Computed values

crystal, functional, remark, result
Ta(HBr)(NH)(ads) → Ta(NH)(ads) + HBr(ads) on ε-TaN(10-11) (N termination), harmonic transition-state theory on optB88-vdW//rev-vdW-DF2, the same calculation in rev-vdW-DF2 missed its lab check on barriers, "log10(k1/s⁻¹), forward step, T = 200 °C 11.2; log10(k1/s⁻¹), forward step, T = 300 °C 11.5; log10(k1/s⁻¹), forward step, T = 400 °C 11.7; log10 of the reverse rate constant in s⁻¹ at 300 °C, per site at unit coverages 9.5"
the reaction CO* → C* + O* on Ru(10-11), harmonic transition-state theory on r²SCAN+rVV10//rev-vdW-DF2, the same calculation in rev-vdW-DF2 missed its lab check on barriers, "log10(k1/s⁻¹), forward step, T = 200 °C -3.2; log10(k1/s⁻¹), forward step, T = 300 °C -0.5; log10(k1/s⁻¹), forward step, T = 400 °C 1.4; log10 of the reverse rate constant in s⁻¹ at 300 °C, per site at unit coverages -8.1; base-10 logarithm of the reactive sticking coefficient at 300 °C 0.0"
surface decomposition of SiF3CH3* to SiF2CH3* + F* on the Si termination of tetragonal-phase MoSi2(112), harmonic transition-state theory on RPBE//rev-vdW-DF2, "the reactant is unbound in this method, so this means little", "log10(k1/s⁻¹), forward step, T = 200 °C -1.8; log10(k1/s⁻¹), forward step, T = 300 °C 0.6; log10(k1/s⁻¹), forward step, T = 400 °C 2.3"
splitting of surface-bound Si(CH3)3(N(CH3)2) into surface-bound Si(CH3)3 and N(CH3)2 fragments on the (110) face of molybdenum, harmonic transition-state theory on RPBE//rev-vdW-DF2, "a lower path, on which other bonds change too, may exist; only an estimate, as no saddle converged; the reactant is unbound in this method, so this means little", "log10(k1/s⁻¹), forward step, T = 200 °C -0.1; log10(k1/s⁻¹), forward step, T = 300 °C 2.1; log10(k1/s⁻¹), forward step, T = 400 °C 3.6"
"H loss from cyclo[CH(CH2CH3)CH2CH2CH2CH2]* to the surface, giving cyclo[C(CH2CH3)CH2CH2CH2CH2]* + H*, on Ir(211)", harmonic transition-state theory on rev-vdW-DF2, this method missed its lab check on barriers, "log10(k1/s⁻¹), forward step, T = 200 °C 8.7; log10(k1/s⁻¹), forward step, T = 300 °C 9.4; log10(k1/s⁻¹), forward step, T = 400 °C 9.8; log10 of the reverse rate constant in s⁻¹ at 300 °C, per site at unit coverages 3.9; base-10 logarithm of the reactive sticking coefficient at 300 °C 0.0"
the reaction CFCO* → CF* + CO* on Rh(211), harmonic transition-state theory on optB88-vdW//rev-vdW-DF2, the same calculation in rev-vdW-DF2 missed its lab check on barriers, "log10(k1/s⁻¹), forward step, T = 200 °C 6.6; log10(k1/s⁻¹), forward step, T = 300 °C 7.9; log10(k1/s⁻¹), forward step, T = 400 °C 8.8; log10 of the reverse rate constant in s⁻¹ at 300 °C, per site at unit coverages -2.6"
surface reaction SiCl3F(ads) → SiCl3(ads) + F(ads) on C49-TiSi2(021) with Si termination (lattice parameters a < c < b), harmonic transition-state theory on r²SCAN+rVV10//rev-vdW-DF2, the same calculation in rev-vdW-DF2 missed its lab check on barriers; DFT didn't follow the whole path, "log10(k1/s⁻¹), forward step, T = 200 °C 6.1; log10(k1/s⁻¹), forward step, T = 300 °C 7.1; log10(k1/s⁻¹), forward step, T = 400 °C 7.9; log10 of the reverse rate constant in s⁻¹ at 300 °C, per site at unit coverages 1.7; base-10 logarithm of the reactive sticking coefficient at 300 °C -6.3"
"surface reaction CH3C(CH3)NCH_ads → CH3C(CH3)NC_ads + H_ads on NiSi(111), Ni/Si termination", harmonic transition-state theory on r²SCAN+rVV10//rev-vdW-DF2, the same calculation in rev-vdW-DF2 missed its lab check on barriers, "log10(k1/s⁻¹), forward step, T = 200 °C 1.0; log10(k1/s⁻¹), forward step, T = 300 °C 3.0; log10(k1/s⁻¹), forward step, T = 400 °C 4.4; log10 of the reverse rate constant in s⁻¹ at 300 °C, per site at unit coverages 2.4"